DFT results

| formula | space group | system | theory | remark | result |
|---|---|---|---|---|---|
| As4 Au4 Bi1 Pd4 Sb3 Sr4 | I4mm | - | DFT (PBEsol) | - | volume 22.6 Å3/atom |
| S3 Sr1 | - | (100)-cut slab, about 13 Å thick, with tellurium in place of the outermost sulfur | sX-LDA | - | ionization potential (IP) 5.66 eV |
| Al2 Ga2 P1 Sb3 | Cm | (010) surface, film thickness 6.3 Å | r2SCAN meta-GGA | - | E_surf 0.66 J m-2 |
| Au1 Ru1 Zn2 | P4/mmm | neutral Au monovacancy (V(Au)), cell size N_atoms = 32 | v2-sregTM | - | electronic density of states near the Fermi level (within about 0.4 eV) 0.440 states/eV per atom |
| Hf1 In1 Pd6 | P4/mmm | - | HSE12 | - | calculated band gap Eg 0.00 eV |
| Ca1 Cl3 Rb1 | R3c | neutral Ca-on-Rb antisite (Ca(Rb)), relative to the pure elements, supercell of 40 atoms | DFT (PBEsol) | - | E_form 1.68 eV |
| AcCuF6 | R-3m | - | DFT (PBEsol) | - | bulk elastic modulus 106 GPa |
| Ge4SSe3 | Pc | neutral Ge vacancy (site 4 of 4), 32-atom cell, from the pure elements | rVV10 | - | E_form 1.55 eV |
| Pt1 Y2 Zn3 | Pmm2 | neutral Zn monovacancy (V(Zn)) (next to 2 Pt and 1 Zn), relative to the pure elements, supercell of 24 atoms | HSE06 hybrid DFT | doubtful: it includes the strain energy of another functional's geometry | E_form 1.22 eV |
| Bi5 La3 Ti1 | P6₃/mcm | - | r2SCAN meta-GGA | doubtful | electronic density of states near the Fermi level (within about 0.4 eV) 0.343 states/eV per atom |
| Ge1 Sb2 Te4 | Pbam | 2D sheet, layer number N = 1 | HSE06 hybrid DFT | doubtful: it includes the strain energy of another functional's geometry | ΔHf -0.03 eV/atom |
| Gd1 P1 Pt1 | P-6m2 | (11-20) surface, film thickness 6.2 Å | HSE06 hybrid DFT | - | calculated band gap Eg 0.00 eV |
| Fe1 Ga1 Hf1 Ru1 | F-43m | - | HSE06 hybrid DFT | - | electronic density of states near the Fermi level (within about 0.2 eV) 0.573 states/eV per atom; spin polarization ratio near the Fermi energy -88.45 %; largest atomic spin magnetic moment 1.951 μ_B |
| Hf5MnFe4 | P4/mmm | (110) surface, 8.8 Å film | DFT (PBEsol) | - | mean distance to the closest neighbouring atom 2.606 angstrom; separation of the film's two opposite outermost atomic planes 6.674 angstrom; shortest interatomic distance 2.544 angstrom |
| Co3 Ge1 Mn2 | P-3m1 | substitutional Sb on the Ge site (Sb(Ge)), site fraction 1/6 | DFT-LDA | - | electronic density of states near the Fermi level (within about 0.4 eV) 0.647 states/eV per atom; spin polarization ratio near the Fermi energy 40.60 %; total spin magnetic moment of the cell 55 μ_B; largest atomic spin magnetic moment 2.896 μ_B |
| O5 V1 W1 | P1 | - | r2SCAN meta-GGA | - | a-axis length 3.798 angstrom; b 3.933 angstrom; c lattice constant 6.334 angstrom; density 5.791 g/cm³; mean distance to the closest neighbouring atom 1.783 angstrom; mean nearest-neighbour distance of V 1.620 angstrom |